Task: estimate the r²SCAN result for an O atom (bonded to 2 In and 2 Ga; 3.63 Å from the defect) at interstitial H (charge +1; as a hydroxyl; nearest metals Zn at 2.2 Å, Zn at 2.3 Å, In at 2.7 Å, In at 2.7 Å and In at 2.8 Å) in non-crystalline In–Ga–Zn oxide with [In]:[Ga]:[Zn] = 4:1:1 (remark: such values missed their lab check; a learned potential made the glass; includes a lasting rearrangement of the glass).
Answer: oxygen-17 quadrupolar coupling C_Q 3.81 MHz and quadrupolar asymmetry 0.49

Task: estimate the transition-state theory on r2SCAN+rVV10 result for the reaction OH* + FC6H4NH2 → C6H5FN* + H2O on a-HfO2 with an OH site density of 6.7 sites/nm² (1.19 nm² cell, gas at 10 Pa) (remark: this method missed its lab check on sticking probabilities; a lower path may exist; one patch of a glass that a learned potential made).
Answer: Arrhenius parameter Ea for the rate constant from the adsorbed state at 250 °C 0.93 eV, log10 A (s⁻¹), reaction from the adsorbed state, 250 °C 13.1, log10 of the first-order rate constant for reaction of the adsorbed species, in s⁻¹, at 250 °C 4.1 and lg of the reactive collision probability at the surface at 250 °C -6.8

Task: estimate the DLPNO-CCSD(T)/CBS//B3LYP-D4 plus ωB97M-V/SMD solvation with no outer waters result for the formation of [Ta(NO2)(OH)4(H2O)] and H2O from [TaO(OH)3(H2O)2] and HNO2 in aqueous solution (ligand, in any protonation state: nitrite) (remark: not checked against measurements, and ωB97M-V/SMD's mean absolute error on binding constants is 8.1 log units).
Answer: decadic logarithm of Keq at 25 °C 0.0

Q: What does RPBE//r2SCAN+rVV10 give for the etch step HCl(g) → Cl (on 1 Ni) + H (on 1 O) (HCl splitting its H-Cl bond, starting over Ni and O) on bare NiO(100) (1.38 nm² cell) (remark: not checked against measurements; no Hubbard U)?
A: The energy of reaction, separated reactants to product is -0.64 eV.

Q: What does r2SCAN + Landauer transport give for the Ti(hcp)/W(bcc) interface in the (0001)/(110) orientation (listed from the bottom up, matched at 14:15 surface cells, strained by up to 1%, close-packed rows parallel) (remark: this method missed its lab check; an idealized interface; may not be converged)?
A: The RA_↑ is 5.12 fΩ m² and the AR_↓ is 6.31 fΩ m².

Q: What does transition-state theory with Eckart tunneling on r2SCAN-D4//ωB97X-D3(BJ) give for the gas-phase reaction Ru(cyclo[CHCHCHCHN])(EtCp) + Si(OH)4 → Ru(OSi(OH)3)(EtCp) + cyclo[CHCHCHCHNH] (second reactant: a molecular model of a silanol, in a model with no Si-H; surface modeled: silica) (remark: not checked against measurements)?
A: The base-10 logarithm of the limiting high-pressure rate constant k∞ in cm³ molecule⁻¹ s⁻¹ at 100 °C is -26.0, the base-10 logarithm of the limiting high-pressure rate constant k∞ in cm³ molecule⁻¹ s⁻¹ at 200 °C is -23.3, the base-10 logarithm of the limiting high-pressure rate constant k∞ in cm³ molecule⁻¹ s⁻¹ at 300 °C is -22.0 and the base-10 logarithm of the limiting high-pressure rate constant k∞ in cm³ molecule⁻¹ s⁻¹ at 400 °C is -21.0.

Q: What does r2SCAN+rVV10 give for a free-standing (0001) film of 4 cation layers cut from wurtzite (P63mc) GaN (bare, faces named by its polarization as cut) (remark: not checked against measurements; the film left that phase as it relaxed, and what it became depends on the search)?
A: The average Bader charge per cation in cation layer 1 from the P+ surface is 1.63 e, the average Bader charge per cation in cation layer 2 from the P+ surface is 1.66 e, the average Bader charge per cation in cation layer 3 from the P+ surface is 1.66 e and the average Bader charge per cation in cation layer 4 from the P+ surface is 1.63 e.

Q: What does CCSD(T)//ωB97X-D3(BJ) give for gas-phase ion-pair production with cation rearrangement (e⁻ + CH2FCF3 → CF3CH2⁺ + F⁻ + e⁻) (parent molecule: 1,1,1,2-tetrafluoroethane) (remark: not checked against measurements)?
A: The Eth (thermochemical, 0 K) is 10.37 eV.